With CCSD(T) with measured sublimation enthalpies, we obtain for the reaction RhCp(CO)2(g) + 12 H2O(g) → Rh(s) + 7 CO2(g) + 29/2 H2(g) a ΔrH(298 K) of 3.58 eV. Calculations on the reaction Ir(EtCp)(cod)(g) + 81/2 N2O(g) → Ir(s) + 15 CO2(g) + 81/2 N2(g) + 21/2 H2O(g) (cod: 1,5-cyclooctadiene) with CCSD(T) with measured sublimation enthalpies yield a ΔrH(298 K) of -124.96 eV. With ωB97M-V with measured sublimation enthalpies, we obtain for the reaction Ru(CH2CHCH2)2(cod)(g) + 3/2 (CH3)3CNH2(g) → Ru(s) + 37/6 CH3CHCH2(g) + 3/2 HCN(g) (cod: 1,5-cyclooctadiene) (remark: this method missed its lab check) a ΔrH(298 K) of 2.63 eV. Calculations on the reaction Mo(acac)3(g) + 3/2 SiH(CH3)3(g) → Mo(s) + 3 CH3CHCHC(CH3)O(g) + 3/2 SiH2(CH3)2(g) + 3/2 CO2(g) (acac: acetylacetonate) with ωB97M(2) with measured sublimation enthalpies (remark: the same calculation in ωB97M-V missed its lab check) yield a ΔrH(298 K) of 2.72 eV. Calculations on the reaction Pt(CH₂CHCH₂)₂(gas) + 1/3 Si₃H₈(gas) ⟶ PtSi(solid) + 2 CH₃CHCH₂(gas) + 1/3 H₂(gas) with CCSD(T) with measured sublimation enthalpies and rev-vdW-DF2's formation energy of the solid yield a ΔrH(298 K) of -3.63 eV.